DFT results

Within HSE06 hybrid DFT, Au incorporated on the Pd sublattice in Pt$_{5}$Pd$_{3}$ [R$\bar{3}$m] (1 in 12) is found to have a DOS within ~0.4 eV of E$_{F}$ of 1.174 states/eV per atom.
Magnéli phase Ti$_{8}$O$_{15}$ was studied in DFT-LDA, where its DOS within ~0.4 eV of E$_{F}$ equals 0.514 states/eV per atom and its maximum local spin moment equals 0.002 Bohr magnetons.
Mo incorporated on the Nb sublattice (12-fold site) in Be$_{2}$Nb$_{3}$ [P4/mbm] (1 in 18) was studied in HSE06 hybrid DFT, where its DOS within ~0.4 eV of E$_{F}$ equals 0.704 states/eV per atom.
Within GGA-PBEsol, Zn incorporated on the Ga sublattice (4-fold site) in YAu$_{2}$Ga$_{2}$ [Cmme] (1 in 12) is found to have a DOS within ~0.4 eV of E$_{F}$ of 0.444 states/eV per atom.
Cr substituting for Al in Zr3AlC2 MAX phase [P63/mmc] (1 in 6) was studied in GGA-PBEsol, where its DOS within ~0.4 eV of E$_{F}$ equals 0.400 states/eV per atom, its electron spin polarization in an energy window around E$_{F}$ equals -2.38 %, its net spin magnetic moment per cell equals 3.761 Bohr magnetons and its maximum local spin moment equals 3.576 Bohr magnetons.
Within WC, NbW [P4/nmm] is found to have a DOS within ~0.4 eV of E$_{F}$ of 0.683 states/eV per atom.
Within HSE06 hybrid DFT, In incorporated on the Ga sublattice in MgHfRhGa [F$\bar{4}$3m] (1 in 8) is found to have a DOS within ~0.4 eV of E$_{F}$ of 0.377 states/eV per atom.
Within HSE06 hybrid DFT, N incorporated on the S sublattice in MnNi$_{3}$S$_{4}$ [P$\bar{4}$3m] (1 in 16) is found to have a DOS within ~0.4 eV of E$_{F}$ of 0.320 states/eV per atom.
Within HSE06 hybrid DFT, the Ti_{Zr} defect in MnFeZrSi2 [I-4m2] (site fraction 1/5) is found to have a DOS within ~0.4 eV of E$_{F}$ of 0.294 states/eV per atom, an electron spin polarization in an energy window around E$_{F}$ of -9.54 %, a net spin magnetic moment per cell of 28.15 Bohr magnetons and a maximum local spin moment of 3.453 Bohr magnetons.
Cd incorporated on the Sc sublattice (14-fold site) in Mg$_{4}$Sc$_{3}$Ag [P4/mmm] (1 in 12) was studied in r2SCAN+D3(BJ)-ATM, where its DOS within ~0.4 eV of E$_{F}$ equals 0.721 states/eV per atom.
NiAs-type IrSn was studied in DFT-LDA, where its DOS within ~0.4 eV of E$_{F}$ equals 0.440 states/eV per atom.
Ru substituting for Fe (8-fold site) in Fe5Al6 [C2/m] (1 in 15) was studied in r2SCAN meta-GGA (remark: doubtful: it relaxed to a cell whose proportions differ from the given one's by over 8%), where its DOS within ~0.4 eV of E$_{F}$ equals 0.478 states/eV per atom, its electron spin polarization in an energy window around E$_{F}$ equals -35.84 %, its net spin magnetic moment per cell equals 26.99 Bohr magnetons and its maximum local spin moment equals 2.445 Bohr magnetons.